First-principles data

a 2-atom Ag cluster on TiN(111), with a full layer of F in the places of the next N, lowest form found, unreacted with the surface
functional: PBEsol
remark: the same calculation in r2SCAN+rVV10 missed its lab check; an idealized termination
binding energy per atom against isolated adatoms (positive if bound): 0.99 eV
energy to detach one atom as an isolated adatom: 1.97 eV
energy per atom relative to the bulk metal: 2.06 eV
binding energy per atom against free atoms (positive if bound): 1.03 eV

TaN(100) (cubic, clean, distorted), surface Ta atom (bonded to 5 N, and to F of the adsorbate; 0.5 Å below the adsorbate-free surface's top heavy atom; one of 3 alike) beside reacted ClF3 (split into Cl (on Ta) and 3 × F (on Ta)), surface coverage 0.65 nm⁻²
functional: r2SCAN+rVV10
remark: the thin slab distorts; the surface is metastable, as it has a lower form; other products may be lower
shortest bond length Ta-N: 2.19 Å
longest bond length Ta-N: 2.32 Å
bond length Ta-F (to the adsorbate): 1.90 Å

one tungsten atom incorporated on the titanium sublattice of Ti5Si3 at 1.1 Å below the Si/Ti-terminated (0001) face
functional: RPBE on rescaled rev-vdW-DF2 geometries
remark: the same calculation in rev-vdW-DF2 missed its lab check on pure metals
substitution energy (W taken from solid W, Ti returned to solid Ti): 0.57 eV

wurtzite Al0.75Sc0.25N containing 12.5 at.% lutetium relative to total cations, zero pressure, one Al30Sc12Lu6N48 SQS
functional: r²SCAN
longitudinal sound speed along c at open circuit: 7.56 km/s

stack of MoSe2, MoSe2 and WSe2 (bottom to top) in AbA BcB AbA stacking, site order bottom to top, uppercase = anion, coherently strained layers
functional: r2SCAN+rVV10
remark: not checked against measurements
electron transfer upward from layer 1 to layer 2: 1.42 ×10¹² cm⁻²
electron transfer upward from layer 2 to layer 3: -2.46 ×10¹² cm⁻²

CH3OH on the Ru/Si-terminated CsCl-type RuSi(110) surface
functional: detailed balance with unit sticking on optB88-vdW//rev-vdW-DF2
remark: the same calculation in rev-vdW-DF2 missed its lab check on binding energies
log10 of the desorption rate constant in s⁻¹ (200 °C): 10.3
log10 of the desorption rate constant in s⁻¹ (300 °C): 11.3
log10 of the desorption rate constant in s⁻¹ (400 °C): 11.9

amorphous SiO2 surface bearing 4.1 OH groups per nm², reaction O-H* + HfCl4 → O-HfCl3* + HCl at a full inhibitor layer of 2,2,6,6-tetramethyl-3,5-heptanedione (enol) (bound by Hthd + OH* → C11H19O2* + H2O; 1.4 per nm²), less one molecule per cell,, A = 1.45 nm², P = 10 Pa
functional: transition-state theory on optB88-vdW//r2SCAN+rVV10
remark: not checked against measurements; one patch of a glass that a learned potential made; the slab has a lower form; with estimated vibrations
log10 of the net rate per site in s⁻¹, ignoring competing reactions (150 °C): 4.2
log10 of the net rate per site in s⁻¹, ignoring competing reactions (250 °C): 4.1
log10 of the net rate per site in s⁻¹, ignoring competing reactions (350 °C): 4.1

gas-phase reaction MoO2Br2 + SiH(NH2)3 → MoH(O)2Br + SiBr(NH2)3, second reactant: a molecular model of a hydride on nitride; surface modeled: silicon nitride
functional: transition-state theory with Eckart tunneling on PBE0-D3(BJ)//ωB97X-D3(BJ) (ωB97X-V for some structures)
remark: not checked against measurements; another of the model's groups binds in the highest saddle, which may lie too low
log10 of the rate constant in cm³ molecule⁻¹ s⁻¹ (100 °C, high-pressure limit): -18.9
log10 of the rate constant in cm³ molecule⁻¹ s⁻¹ (200 °C, high-pressure limit): -18.4
log10 of the rate constant in cm³ molecule⁻¹ s⁻¹ (300 °C, high-pressure limit): -18.0
log10 of the rate constant in cm³ molecule⁻¹ s⁻¹ (400 °C, high-pressure limit): -17.7

HfF4(100) plus one HfF4 unit, reaction HfI* + 3 F* → HfF3I(g) at the added Hf atom (originally bonded to 6 F), 1.52 nm² supercell
functional: RPBE//r2SCAN+rVV10
remark: not checked against measurements
desorption energy of the etch product: -0.24 eV

decomposition of adsorbed SiCl3N(C(CH3)(NCH3))(CH3) to adsorbed N,N'-dimethylacetamidinate and adsorbed SiCl3 over the Co/Si-terminated (100) surface of CoSi, Me-amd: N,N'-dimethylacetamidinate
functional: harmonic transition-state theory on RPBE//rev-vdW-DF2
remark: DFT didn't follow the whole path
log10 of the backward rate constant in s⁻¹ (300 °C, per site at unit coverages): -8.1
log10 of the reaction probability per collision from the gas (300 °C): -16.7

rutile-phase TiO2, (111)-oriented film at 25% of the full misfit strain on WO2, C2/c symmetry, axes of the ideal rutile cell, a ≤ b
functional: LDA
remark: the same calculation in r2SCAN+rVV10 missed its lab check; r2SCAN+rVV10 missed a lab check of how strain shifts anatase's soft mode; undoped rutile TiO2 comes out much too soft
soft-mode frequency along a: 101 cm-1
soft-mode frequency along b: 101 cm-1
soft-mode frequency along c: 86 cm-1
soft-mode share of the ionic permittivity along a: 0.23
soft-mode share of the ionic permittivity along b: 0.23
soft-mode share of the ionic permittivity along c: 0.44

amorphous HfO2 with 6.7 OH per nm², reaction [C6H13S]* + Hf(NMe2)4 → NMe2* + [C6H13S]Hf(NMe2)3 (Hf(NMe2)4 = tetrakis(dimethylamido)hafnium) at a full inhibitor layer of hexanethiol (bound by HexSH + OH* → C6H13S* + H2O; 4.2 per nm²), 1.19 nm² cell, gas at 10 Pa
functional: transition-state theory on ωB97M-V//r2SCAN+rVV10
remark: not checked against measurements; from a constrained structure, not a true saddle; one patch of a glass that a learned potential made; the constraint may raise the top; the products lie above the transition state; with estimated vibrations
log10 of the rate constant of the reaction from the adsorbed state in s⁻¹ (250 °C): -10.6

otherwise H-covered Si(001)-2×1, reaction SiH2* → Si* + H2(g) (elimination from an adsorbed fragment; the group's H leaves with one of its own H atoms) bridging the two atoms of one dimer (Si and Si), 2.36 nm² cell
functional: HSE06-D3(BJ)//r2SCAN+rVV10
remark: not checked against measurements; a higher saddle may lie on the way
activation barrier: 1.94 eV
reverse barrier (from an intermediate): 1.30 eV

2H-molybdenum disulphide (P6_3/mmc), indium dopant on a molybdenum site (In(Mo))
functional: r2SCAN+rVV10
remark: a lower state may be missing; the spin is unsure
unpaired electrons (charge 0): 1
local moment on the In atom (charge 0, in its PAW sphere): 0.00 μB

Mo vacancy near the interface of h-BN on monolayer MoS2, 3.1 Å into the monolayer MoS2 from interface 2, at a site bonded to 6 S, Fermi level at the VBM of monolayer MoS2, against bcc Mo
functional: r2SCAN+rVV10
remark: one site in one model; the carrier is trapped on other atoms nearby; not converged with the cell's size; not checked against measurements
formation energy (charge +1): 7.48 eV
formation energy (charge -3): 11.83 eV

gaseous SiF2(OH)2, name: difluorodihydroxysilane
functional: CCSD(T)//ωB97X-D3(BJ)
remark: not checked against measurements
vertical ionization energy: 13.38 eV
adiabatic ionization energy: 12.21 eV

pristine (110) facet of W, ordered monolayer of the amine C4H11N (R-NH2 → RNH2*, R = butyl)
functional: rev-vdW-DF2
remark: not checked against measurements; a small difference, which magnifies errors
reaction energy per added molecule (on going from 3.54 to 4.04 per nm², negative if favourable): -0.9 eV
reaction energy per added molecule (on going from 4.04 to 4.72 per nm², negative if favourable): -1.2 eV

gas-phase dissociation BMeBr⁺ → BMe + Br⁺
functional: ωB97M-V//ωB97X-D3(BJ)
remark: not checked against measurements
dissociation energy at 0 K: 8.34 eV

amorphous In-Ga-Zn oxide (In:Ga:Zn = 1:2:1), O atom (of a hydroxyl; neighbours Ga at 2.07 Å (which has 5 O), In at 2.23 Å (6 O), In at 2.25 Å (5 O); H at 0.978 Å; 0.98 Å from the defect) at interstitial H (charge +1; as a hydroxyl; nearest metals Ga at 2.5 Å, In at 2.7 Å, Zn at 2.7 Å, In at 2.9 Å and Ga at 2.9 Å), 1 eV broadening, energy scale calibrated to ZnO's measured peak
functional: r2SCAN with half a core hole
remark: not checked against measurements; a learned potential made the glass
peak cross-section of the O K-edge absorption (1st of 3 peaks): 1.52 Mb
peak cross-section of the O K-edge absorption (2nd of 3 peaks): 1.05 Mb
peak cross-section of the O K-edge absorption (3rd of 3 peaks): 0.57 Mb

neutral Si–Ge bond hydrolysis in SiF3–GeH3 (SiGe cluster model) in water, +3 explicit H2O, pure H2O, associative
functional: PBE0-D3(BJ)/SMD//B3LYP-D4
remark: this method missed its lab check; ωB97M-V's barriers for Ge and SiGe are far above those from measured etch rates
Gibbs energy barrier at 25 °C (largest rise from the reactants or any minimum reached first): 75.2 kJ/mol
log10 of the Eyring rate per bond in s⁻¹ (25 °C, in pure water): -0.4

pentatungsten trisilicide (I4/mcm), vacancy on the tungsten sublattice (V(W)), W 4b site
functional: PBEsol + defect scattering theory
remark: not checked against measurements; spin-orbit coupling would change it
residual resistivity in the dilute limit (averaged over directions): 45.5 μΩ cm per at.%

tetragonal (P4mm) PbTiO3(001) sandwiched between RuO2-terminated SrRuO3(001) electrodes under short-circuit conditions, 13 cation layers, PbO-terminated, cubic perovskite SrRuO3 strained to match the film, abrupt interfaces, single domain
functional: PBEsol on r2SCAN+rVV10 geometries
remark: not checked against measurements; a band edge is near the Fermi level in r2SCAN+rVV10, so carriers may spill into the film
out-of-plane electric field in the film (negative if it opposes the polarization): -4.0 MV/cm

gaseous ZrCp2Me, name: bis(cyclopentadienyl)(methyl)zirconium
functional: r2SCAN-D4//ωB97X-D3(BJ)
remark: not checked against measurements
vertical ionization energy: 5.77 eV
adiabatic ionization energy: 5.75 eV

H2O/2OH defect from one additional water molecule in amorphous In-Ga-Zn-O (cation composition 5:1:6), at a site beside a void where it rests at charge 0 as two hydroxyls, with O bonded to In at 2.18 Å, In at 2.29 Å, In at 2.34 Å, and O bonded to Zn at 1.98 Å, In at 2.18 Å, Fermi level at the conduction band minimum, against water vapour
functional: DD-PBE0
remark: a learned potential made the glass; not checked against measurements, and a related check on crystals missed; without dispersion; one site in one model; includes a lasting rearrangement of the glass
formation energy (charge 0): -0.67 eV

Ni adatom on freestanding pristine 1H-WSe2 monolayer, biaxially stretched by 2%
functional: RPBE on r2SCAN+rVV10 geometries
remark: the same calculation in r2SCAN+rVV10 missed its lab check
binding energy (at its deepest site, against the free atom, positive if bound): 2.04 eV
energy relative to the free atom (at the transition state for passing through): -0.96 eV

S at the Σ5 (310)[001] symmetric tilt grain boundary in bcc Mo, interstitial, 1.27 solute atoms per nm²
functional: LAK + Landauer transport
remark: the same calculation in r2SCAN missed its lab check on pure metals' clean boundaries; may not be converged
specific resistance added to the clean boundary's: 0.115 fΩ m²
specific resistance: 0.818 fΩ m²
mean electron reflection probability: 49.2 %
Landauer conductance per area: 0.6010 ×10¹⁵ S/m²

Rh(NH2)(g) + e⁻ → Rh(g) + NH2⁻(g)
functional: r2SCAN-D4//ωB97X-D3(BJ)
remark: not checked against measurements; a ground state's spin is unsure; an atom's spin-orbit lowering may be too small
thermochemical threshold energy at 0 K: 2.04 eV

P42/nmc-phase Hf0.5Zr0.5O2 whose cation sites are 6.25% Al and whose O sites are 1.56% vacant, the vacancies compensating the dopant, zero pressure, one Hf15Zr15Al2O63 SQS
functional: HSE06
remark: not checked against measurements; the tetragonal cell is distorted, and is tetragonal only on average; the cell is held, and may deform if free
mean optical permittivity: 4.43

tetragonal perovskite BTO, germanium dopant on a barium site (Ge(Ba))
functional: r²SCAN
remark: the perfect host is probably unstable at 0 K
distance from the Ge atom to its nearest neighbour, O (charge +2): 1.83 Å
displacement of the Ge atom from the lattice site (charge +2): 1.35 Å
distance from the Ge atom to its nearest neighbour, O (charge +1): 1.92 Å
displacement of the Ge atom from the lattice site (charge +1): 1.09 Å
distance from the Ge atom to its nearest neighbour, O (charge 0): 1.97 Å
displacement of the Ge atom from the lattice site (charge 0): 0.82 Å

antipolar Pbca ZrO2 (211) slab in vacuum (5 cation layers), orientation given for a 10.1 × 5.3 × 5.1 Å bulk cell, each surface carrying 4 adsorbed H2O per 91 Å²
functional: r2SCAN on r2SCAN+rVV10 geometries
remark: the same calculation in r2SCAN+rVV10 missed its lab check
surface energy (mean of both faces, relative to the crystal and free H2O at 0 K): 0.30 J/m2
energy change from the bare film (per H2O taken up, negative if favorable): -1.334 eV

amorphous oxide with a metal composition of In:Ga:Zn = 2:1:3, O vacancy (charge +1; the missing O was bonded to 2 In, 1 Ga and 1 Zn; nearest metals In at 2.4 Å, In at 2.4 Å, Zn at 2.5 Å, Ga at 2.7 Å and Ga at 3.2 Å)
functional: LAK on r2SCAN geometries
remark: not checked against measurements; a learned potential made the glass; it may ionize in a larger cell; this form is never the stable one in HSE06
standard deviation of the whole ESR pattern from In, Ga and H hyperfine splittings: 168.1 mT
standard deviation of the whole ESR pattern from In, Ga and H hyperfine splittings (without the nucleus that adds most): 38.3 mT
participation ratio of the spin (as a share of a cell of about 160 atoms): 0.062

reduced-density amorphous InGaZnO4 (ρ = 4.75 g cm⁻³), In atom (with a share of the trapped electrons; neighbours O at 2.09, 2.13, 2.22 and 2.23 Å; nearest metal In at 2.72 Å; 3.64 Å from the defect) at interstitial H (charge -1; as a hydroxyl; nearest metals Ga at 2.4 Å, Zn at 2.6 Å, In at 2.8 Å, Zn at 3.3 Å and Zn at 3.4 Å)
functional: LAK ΔSCF on r2SCAN geometries
remark: not checked against measurements; a learned potential made the glass; metals trap two of the electrons, and in HSE06 such forms are almost never as stable as charge +1; includes a lasting rearrangement of the glass; without the cell's charged background, about 0.2 eV higher per unit of positive charge
core-level In 3d binding-energy shift (relative to its element's mean in the defect-free film): -0.68 eV